At the PBE0-D3(BJ) on r2SCAN+rVV10 geometries level, one HF molecule in a-SiOₓ (x = 1.75, Si₄₀O₇₀ model) (energetically preferred site in one glass model, centered 2.74 Å from the nearest atom of the unperturbed network, closest approach H–O at 1.77 Å) (remark: not checked against measurements; the glass is a bond-switching model) shows a dissolution energy (referenced to the free gas, negative if favorable) of -0.37 eV.
At the DFT (r2SCAN) level, interstitial Be in TiSi2 [Fddd] (remark: not checked against measurements) shows a Be defect formation energy (reference: elemental bulk Be) of 0.90 eV.
According to DD-PBE0 on r2SCAN geometries, an W atom inserted into amorphous Al₃O₃N (for q = 0, averaged over cells with only the lowest-energy site of each counted) (remark: not checked against measurements; a learned potential made the glass) has an insertion energy relative to an isolated W atom of -1.84 eV.
At the DFT (r2SCAN) level, an extra Y atom in amorphous Ni50Zr50 (relaxed from the largest voids, mean over sites) (remark: not checked against measurements; a learned potential made the glass) shows a solution energy with respect to elemental bulk Y of 0.75 eV and a transition-state solution energy for the easiest hop, relative to bulk yttrium of 2.15 eV.
At the RPBE on r2SCAN geometries level, the Pt(C) defect in C1 Hf1 [Fm-3m] (remark: not checked against measurements) shows a heat of solution of platinum (references: bulk Pt, diamond-phase carbon) of 3.76 eV.
According to DD-PBE0 on r2SCAN geometries, an interstitial Sc in organosilicate glass (SiCOH) with a methyl-to-Si ratio of 1 (net charge +1, Fermi energy at midgap, cell average over ground-state sites) (remark: not checked against measurements; the glass is a bond-switching model) has an insertion energy relative to an isolated Sc atom of -4.00 eV.
At the PBEsol on rescaled r2SCAN geometries level, the bound Br–vacancy pair, with the vacancy on the Ir site, in Al1 Ir1 [Pm-3m] (Br neighbouring 8 Al and 5 Ir, vacancy creation included, Br from HBr precursor giving off H₂, Ir removed to its elemental phase) (remark: not checked against measurements; the real crystal is probably full of vacancies, unlike this ideal one) shows a solution energy E_sol excluding zero-point energy of 5.90 eV and an impurity solution energy after r2SCAN zero-point correction of 5.89 eV.
At the r2SCAN+rVV10 on r2SCAN geometries level, an Mo atom inserted into amorphous As₂Se₃ (net charge +4, Fermi energy at midgap, cell average over ground-state sites) (remark: not checked against measurements; a learned potential made the glass; the guest binds to a flaw of the glass in some cells) shows a solution energy with respect to elemental bulk Mo of 2.42 eV and an insertion energy relative to an isolated Mo atom of -3.57 eV.
According to optB86b-vdW on r2SCAN geometries, the Cu(Au) defect in Al2 Au1 [Fm-3m] (rich limits from the elemental reference phases or the onset of spontaneous vacancy formation, neglecting secondary compound phases) (remark: not checked against measurements) has a solution energy of Cu under Au-rich conditions, relative to bulk Cu of 0.82 eV and a solution energy of Cu under Al-rich conditions, relative to bulk Cu of -0.50 eV.
At the DFT (r2SCAN) level, the W(Al) defect in Al2 Pt1 [Fm-3m] (rich limits from the elemental reference phases or the onset of spontaneous vacancy formation, neglecting secondary compound phases) (remark: not checked against measurements) shows a solution energy of W under Pt-rich conditions, relative to bulk W of 1.29 eV and a solution energy of W under Al-rich conditions, relative to bulk W of 2.74 eV.
At the PBE0-D3(BJ) on r2SCAN+rVV10 geometries level, one CO molecule in vitreous GeSe₂ (energetically preferred site in one glass model, centered 1.74 Å from the nearest atom of the unperturbed network, closest approach C–Se at 3.22 Å) (remark: not checked against measurements; a learned potential made the glass; counted from a lower form of the glass) shows a dissolution energy (referenced to the free gas, negative if favorable) of -0.32 eV.
At the PBEsol on r2SCAN geometries level, the Wᵢ defect in Mo3 Si1 [Pm-3n] (remark: not checked against measurements; it pushes an atom of Si off its site) shows a W defect formation energy (reference: elemental bulk W) of 7.71 eV.
According to RPBE on r2SCAN geometries, the Re(Si) defect in Ni2 Si1 [Pnma] (remark: not checked against measurements) has a solution energy of Re relative to bulk Re and bulk Si of 3.18 eV.
According to optB86b-vdW on r2SCAN geometries, the Moᵢ defect in B2 Nb1 [P6/mmm] (remark: not checked against measurements; it pushes an atom of B off its site) has a Mo defect formation energy (reference: elemental bulk Mo) of 9.50 eV.
At the RPBE on r2SCAN geometries level, an B atom inserted into amorphous Ni₅₀Zr₅₀ (optimized from starting points in the largest free-volume pockets, avg. over sites) (remark: not checked against measurements; a learned potential made the glass) shows a solution energy with respect to elemental bulk B of -0.87 eV and a transition-state solution energy for the easiest hop, relative to bulk boron of -0.03 eV.
According to PBEsol on r2SCAN geometries, an extra Ni atom in amorphous Si2N2O (charge +1, Fermi level at mid-gap, mean over cells' lowest sites) (remark: not checked against measurements; a learned potential made the glass; the guest binds to a flaw of the glass in some cells) has a solution energy with respect to elemental bulk Ni of 2.32 eV and an insertion energy relative to an isolated Ni atom of -3.14 eV.
At the DFT (r2SCAN) level, the Hf(Ni) defect in Ni1 Si1 [Pnma] (remark: not checked against measurements) shows a solution energy of Hf relative to bulk Hf and bulk Ni of 2.36 eV.
At the PBE0-D3(BJ) on r2SCAN+rVV10 geometries level, one Xe atom in vitreous GeS₂ (energetically preferred site in one glass model, centered 3.81 Å from the nearest atom of the unperturbed network, closest approach Xe–S at 3.88 Å) (remark: not checked against measurements; a learned potential made the glass) shows a dissolution energy (referenced to the free gas, negative if favorable) of -0.45 eV.
According to PBEsol on rescaled r2SCAN geometries, vacancy-trapped fluorine in Hf [P6₃/mmc] (fluorine uptake from HF with H₂ evolution, at a site bordered by 3 Hf, counting the cost of creating the vacancy) (remark: not checked against measurements) has a solution energy E_sol excluding zero-point energy of 1.01 eV and an impurity solution energy after r2SCAN zero-point correction of 0.94 eV.
At the optB86b-vdW on r2SCAN geometries level, the Ga(N) defect in N1 V2 [P-31m] (lowest-energy inequivalent site, rich limits bounded by the elemental phases or spontaneous vacancy formation, competing compounds not considered) (remark: not checked against measurements) shows a solution energy of Ga under V-rich conditions, relative to bulk Ga of 3.56 eV and a solution energy of Ga under N-rich conditions, relative to bulk Ga of 6.84 eV.
According to optB86b-vdW on r2SCAN geometries, the Mg(Pd) defect in Pd2 Si1 [P-62m] (lowest-energy inequivalent site) (remark: not checked against measurements) has a solution energy of Mg relative to bulk Mg and bulk Pd of 0.04 eV.
At the r2SCAN+rVV10 on rescaled r2SCAN geometries level, the bound O–vacancy pair, with the vacancy on the B site, in B2 Zr1 [P6/mmm] (B vacancy creation plus O insertion beside 1 B, chemical potentials set by O₂ gas and pure boron) (remark: not checked against measurements) shows a solution energy E_sol excluding zero-point energy of 1.34 eV and an impurity solution energy after r2SCAN zero-point correction of 1.39 eV.
According to RPBE on r2SCAN geometries, an Ge atom inserted into amorphous Mo₂C (optimized from starting points in the largest free-volume pockets, avg. over sites) (remark: not checked against measurements; a learned potential made the glass) has a solution energy with respect to elemental bulk Ge of 1.20 eV.
According to r2SCAN+rVV10, one He atom in vitreous CaMgSi₂O₆ (energetically preferred site in one glass model, centered 2.6 Å from the nearest atom of the unperturbed network, closest approach He–O at 2.63 Å) (remark: not checked against measurements; a learned potential made the glass) has a dissolution energy (referenced to the free gas, negative if favorable) of 0.10 eV and a zero-point correction to the dissolution energy of 0.05 eV.